DFT results

[PBEsol] W2Ta3CN4 [P3m1]: atomic volume = 10 Å^3/atom